Computed values

| Formula | Theory | Remark | Smallest bond length between Ta of the adsorbate and N of the surface [Å] | Shortest adsorbate-surface Ta-Ta bond length [Å] | Smallest bond length between I of the adsorbate and Ta of the surface [Å] | Smallest bond length between N of the adsorbate and Ta of the surface [Å] | Maximum Ta-I bond length within the adsorbate [Å] | Adsorbate I–H bond length [Å] |
|---|---|---|---|---|---|---|---|---|
| Ta(NH2)(HI)I3 adsorbed on N-terminated ε-TaN(10-11) | rev-vdW-DF2 | some starts fell apart, so it may be short-lived | 1.95 | 2.96 | 2.87 | 2.21 | 3.06 | 1.66 |